Computed values

Mo₂Ag₃CuTe₈ (space group F222) by hybrid DFT (HSE06) (remark: doubtful: it includes the strain energy of another functional's geometry) -> E_mix (ref. Cu₂MoTe₄ and Ag₂MoTe₄, both P-42m) -0.074 meV atom⁻¹